With GW (G₀W₀@PBE), we obtain for InAl2P3 (P3m1) (+2% uniaxial strain along [1-100], other dimensions held) a calculated smallest direct gap of 2.248 eV.
Calculations on cubic Ru (Fm3̄m, cubic) with DFT (LDA) yield an elastic constant C44 of 276.2 GPa, a Poisson's ratio (Hill average) of 0.253, a longitudinal speed of sound in a polycrystal of 7.049 km/s, a transverse speed of sound in a polycrystal of 4.053 km/s and an elastic Debye temperature of 568.7 K. Experiment gives Ru (P63/mmc) a longitudinal speed of sound of 6.534 km/s (298 K). Experiment gives Ru (hcp, P63/mmc) a Poisson's ratio of 0.251 and a transverse speed of sound of 3740 m/s. Experiment gives Ru (hexagonal, P63/mmc) a Debye temperature of 600 K (approximate).